Relaxed structures from a DFT study of interstitial H in amorphous In-Ta oxide (In:Ta = 5:1)

They can include metastable forms and reference structures, such as a clean host or a free molecule. Learned potentials proposed many of the starting structures, and made any amorphous part.

A periodic cell (In50O100Ta10), relaxed in r2SCAN:
160
Lattice="12.7196 0 0 0 12.7196 0 0 0 12.7196" pbc="T T T"
In 0.236 0.703 0.023
O 5.004 6.406 0.147
O 5.082 10.908 0.087
In 7.204 4.965 0.444
In 8.876 8.449 0.435
In 3.856 2.196 0.512
O 9.986 10.262 0.494
In 10.44 3.06 0.74
In 0.985 3.992 0.709
O 3.076 4.222 0.696
O 7.319 11.744 0.65
O 3.328 9.209 0.797
Ta 3.339 11.362 0.904
O 8.602 6.426 1.124
O 8.378 3.394 1.2
O 12.328 2.304 1.258
O 5.688 2.49 1.444
O 6.841 8.689 1.38
O 9.622 0.883 1.48
In 7.472 1.371 1.553
O 3.793 0.228 1.82
In 3.916 5.677 1.811
O 11.948 7.143 1.833
O 12.622 12.235 1.815
In 0.009 10.01 1.875
O 6.102 5.262 2.251
In 6.729 10.614 2.282
O 2.093 10.887 2.3
O 10.72 4.073 2.646
O 0.883 4.702 2.676
In 10.257 6.284 2.719
O 9.338 8.261 2.831
In 7.263 7.121 2.86
In 10.844 12.62 2.925
O 6.642 12.606 3.025
O 2.838 6.935 3.105
O 4.765 10.417 3.052
O 1.647 1.915 3.207
In 3.098 9.037 3.159
O 11.142 10.412 3.165
In 5.79 3.375 3.339
In 0.66 6.657 3.41
O 0.928 8.865 3.384
In 12.527 3.114 3.49
In 1.396 12.611 3.519
O 3.851 4.385 3.593
O 7.65 2.133 3.687
In 9.045 3.594 3.689
O 5.447 7.605 3.772
O 9.144 11.665 3.753
O 8.477 5.668 3.894
O 7.557 9.564 3.964
In 4.755 12.577 3.952
Ta 9.573 9.73 4.11
O 11.567 1.403 4.193
O 11.497 6.047 4.417
O 4.798 1.893 4.489
In 2.724 2.878 4.658
In 4.64 5.963 4.708
O 2.971 11.96 4.734
In 7.813 0.176 4.843
O 0.11 11.694 4.924
In 5.606 9.457 4.99
O 10.972 8.651 5.061
O 6.172 4.51 5.198
In 0.089 9.615 5.155
O 3.45 9.13 5.368
O 0.751 3.779 5.527
O 6.051 11.508 5.521
O 0.579 7.351 5.575
O 9.388 3.656 5.723
O 9.189 10.141 6.038
O 9.695 0.461 6.132
In 12.038 0.548 6.117
O 1.679 1.285 6.111
In 8.009 5.202 6.089
Ta 11.319 6.857 6.17
O 9.393 6.869 6.276
O 6.426 8.094 6.328
O 3.642 3.305 6.428
In 5.687 2.653 6.494
In 2.856 10.974 6.532
O 3.93 6.244 6.577
O 7.188 1.092 6.687
In 2.236 7.598 6.793
O 4.47 0.666 6.953
In 8.295 8.526 6.974
O 1.232 9.651 6.962
In 9.111 2.244 7.222
O 11.579 5.229 7.159
O 11.749 2.308 7.294
Ta 0.135 3.827 7.328
O 7.271 3.684 7.541
Ta 2.852 1.363 7.585
In 9.533 11.624 7.576
In 6.069 12.129 7.615
O 11.57 7.977 7.741
O 11.648 11.788 7.709
O 1.542 5.711 7.814
In 5.47 7.045 7.869
O 7.424 6.141 7.994
O 4.434 10.735 7.954
In 3.394 4.625 8.069
O 2.106 12.351 8.057
O 1.812 2.969 8.183
O 7.677 10.834 8.208
O 3.554 8.177 8.317
O 4.588 2.709 8.527
In 12.647 9.672 8.647
O 9.649 0.567 9.024
O 9.245 3.417 9.038
O 8.64 8.452 8.976
O 5.133 5.394 9.103
O 6.057 8.639 9.12
Ta 7.605 4.747 9.338
O 12.686 3.929 9.445
Ta 4.278 9.494 9.454
In 11.603 0.01 9.671
O 6.165 0.296 9.716
In 10.361 7.586 9.708
O 10.751 9.76 9.679
O 3.159 1.235 9.79
O 1.077 8.3 9.828
In 1.086 6.187 9.857
O 6.865 2.877 9.982
O 9.179 5.673 9.98
Ta 7.518 9.663 9.968
Ta 5.166 1.945 10.142
O 2.659 4.747 10.212
O 0.244 11.108 10.155
In 2.023 12.204 10.235
O 11.793 6.264 10.339
In 8.654 1.799 10.386
In 1.624 2.835 10.359
In 10.869 4.335 10.38
O 5.753 10.603 10.423
O 0.444 1.069 10.527
O 2.991 10.392 10.517
O 8.113 11.255 10.921
O 4.125 8.125 10.963
O 6.815 5.18 11.124
In 4.512 5.342 11.138
O 10.231 2.634 11.448
O 4.631 3.205 11.449
O 7.431 8.621 11.54
In 11.427 10.104 11.598
In 2.083 8.617 11.711
Ta 6.294 12.071 11.655
O 11.195 12.35 11.782
O 4.918 0.678 11.862
O 10.481 7.997 11.856
O 7.698 0.904 11.987
O 1.414 6.61 12.059
O 1.842 2.217 12.411
O 11.844 4.636 12.543
In 12.091 6.789 12.509
O 2.082 12.091 12.46
In 5.313 8.523 12.646
In 9.297 12.139 12.648
O 0.3 9.329 12.699
